Q: What does ωB97M-V/SMD//B3LYP-D4 give for peroxyacetic acid oxidation of the Si-Si bond in Si(OH)3-Si(GeH3)3, a cluster model of SiGe, in water (reactants plus 3 explicit H2O, etchant conc. 1 M, multistep oxidative route) (remark: this method missed its lab check)?
A: The G(reactant complex) − G(separated reactants) at 25 °C is 11.2 kJ/mol, the Gibbs free energy difference ΔG at 25 °C of transition state 1 (Si-O formation accompanied by H transfer) with respect to the sum of the isolated reactants is 71.5 kJ/mol, the Gibbs free energy at 25 °C of adduct intermediate Int1 referenced to the infinitely separated reactants is 59.3 kJ/mol, the Gibbs free energy of the second intermediate (adduct) relative to the separated reactants at 25 °C is 43.6 kJ/mol, the TS3 ΔG relative to infinitely separated reactants, Si-O bond formation, Si-Si bond cleavage, O-O bond cleavage and H transfer, 25 °C is 68.7 kJ/mol and the ΔGPC relative to isolated reactants (T = 25 °C) is -508.8 kJ/mol.

Task: estimate the harmonic transition-state theory on rev-vdW-DF2 result for the surface reaction HCl(a) → Cl(a) + H(a) over Al-terminated Al3Ta(110) precovered by Cl at 8.6 per nm² (in-plane cell area 1.4 nm²) (remark: this method missed its lab check on clean surfaces' barriers; the surface itself rearranges; the layer has a lower arrangement that the search missed; may include a further rebuilding of the surface).
Answer: log10 k_fwd (s⁻¹) at 200 °C 5.0, log10 k_fwd (s⁻¹) at 300 °C 6.2 and log10 k_fwd (s⁻¹) at 400 °C 7.0

Q: What does RPBE on r2SCAN geometries give for solute Mg atoms in TiSi (space group Pnma) (element-rich limits at μi = μi(pure element) or where a vacancy formation energy reaches zero, other compounds neglected) (remark: the same calculation in r2SCAN missed its lab check; this route is in doubt)?
A: The equilibrium Ea for Si-vacancy-assisted diffusion from the ground-state site, Ti-rich is 3.77 eV and the activation energy for Si-vacancy-mediated diffusion at equilibrium under Si-rich conditions, referenced to the most stable site is 7.01 eV.

Q: What does harmonic transition-state theory on RPBE//rev-vdW-DF2 give for the reaction Ir(CH2CHCHCH2)(Cp)* + O* → Ir(CH2CHCCH2)(Cp)* + OH* on Ir(111) precovered with 7.4 O per nm² (in-plane cell area 1.61 nm²) (remark: the barrier may be too high, as the path starts above the reactants' lowest state; a lower path, on which other bonds change too, may exist; may be too fast, as any rise to the separated fragments isn't counted)?
A: The log10 of the forward reaction rate per site in s⁻¹ at unit coverages and 200 °C is -3.4, the log10 of the forward reaction rate per site in s⁻¹ at unit coverages and 300 °C is -0.3 and the log10 of the forward reaction rate per site in s⁻¹ at unit coverages and 400 °C is 1.8.

Q: What does transition-state theory on HSE06-D3(BJ)//r2SCAN+rVV10 give for the reaction B-N-H* + SiH2Cl2 → B-N-SiH2Cl* + HCl (next cycle's ligand exchange; following N-H* + BCl3 → N-BCl2* + HCl and then N-BCl2* + NH3 → N-BCl(NH2)* + HCl and then N-BCl(NH2)* + NH3 → N-B(NH2)2* + HCl; the grafted B is bonded to one NH of the surface) on β-phase Si3N4(0001) at coverages of 6.0 NH2 nm⁻² and 6.0 NH nm⁻² (in-plane supercell area of 1.50 nm²) (remark: r2SCAN+rVV10 missed its lab check on barriers; the products lie above the transition state)?
A: The common logarithm of the rate coefficient in s⁻¹ for reaction from the adsorbed state at T = 300 °C is 8.3 and the common logarithm of the rate coefficient in s⁻¹ for reaction from the adsorbed state at T = 400 °C is 8.9.

Task: estimate the HSE06 result for Tc_Al in alpha-Al2O3 (charge +3, spin 1/2, about C1 symmetry, nucleus: O with 1 Tc at 1.84 Å and 3 Al at 1.93 to 2.16 Å, 1.84 Å from the atom with the most spin).
Answer: PAW-sphere p spin population of the atom 0.043 electrons

Q: What does rev-vdW-DF2 give for Al(CH3)ClF on Al-terminated D0₂₃-ZrAl3(110)?
A: The adsorption zero-point energy difference, adsorbed minus free state is 0 eV, the Bader charge on the adsorbate (net) is -1.06 e, the ΔWF on adsorption, 1.47 nm² per adsorbate is 0.24 eV and the wavenumber of the stiffest harmonic adsorbate mode is 3002 cm⁻¹.

Task: estimate the r2SCAN ΔSCF on r2SCAN+rVV10 geometries result for a surface Cu atom (bonded to H and 9 Cu; 0.1 Å above the adsorbate-free surface's top heavy atom; one of 3 alike) beside the adsorbed product of the step B2H6 → H* + B2H5* (B2H6 dissociates at its B-H bond) on adsorbate-free Cu (111) facet (θ = 1.14 nm⁻²) (remark: its lab check passed, but had no case like this; the product may have lower forms).
Answer: Cu 2p3/2 core-level binding energy (CLBE, Fermi-level reference, aligned to one measured peak) 932.68 eV, XPS chemical shift of Cu 2p3/2 from the substrate component -0.12 eV, Cu 2p3/2 initial-state shift vs. the substrate line -0.16 eV and final-state contribution to the Cu 2p3/2 core-level shift relative to the substrate peak 0.04 eV

Q: What does r2SCAN ΔSCF give for the (Ga_Mg–Sc_Mg) defect complex in MgO (charge 0, atom: Sc with 6 O at 2.11 to 2.27 Å, part of the defect) (remark: such values missed their lab check, which had only other elements)?
A: The initial-state contribution to the Sc 2p core-level shift relative to substitutional Sc on the Mg site in charge state +1 is -0.69 eV.

Task: estimate the r2SCAN on HSE06 geometries result for As on O's site in bixbyite In2O3 (space group Ia-3) (charge +2, spin 1/2, about C1 symmetry) (remark: this charge is never the stable one).
Answer: N↑ − N↓ summed over all As atoms 0.56 electrons, N↑ − N↓ summed over all In atoms 0.08 electrons and N↑ − N↓ summed over all O atoms 0.36 electrons

Task: estimate the r2SCAN+rVV10 result for the band of the O-H stretch of OH bonded to two Hf (the lower in wavenumber of 2 such; one mode per cell) at the reacting site after the step O-HfCl3* + H2O → O-HfCl2(OH)* + HCl (earlier: HfCl4 binds at O-H and loses Cl as HCl) on amorphous HfO2 surface carrying 6.7 × 10¹⁴ OH/cm² (in-plane cell area of 1.2 nm²) (remark: not checked against measurements; one small patch, and a learned potential made the glass; the product may have lower forms).
Answer: per-cell infrared absorption intensity for light polarized normal to the surface 13 km/mol

Q: What does HISS + one-dimensional multiphonon theory with HSE06 coupling give for Tc on Zr's site in monoclinic ZrO2 (space group P21/c) (net spin 3 μB at charge 0 and 2 μB at charge -1) (remark: such values missed their lab check badly, and real capture can be far faster)?
A: The σn (direct multiphonon, 300 K, q = 0) is 7.1e-17 cm².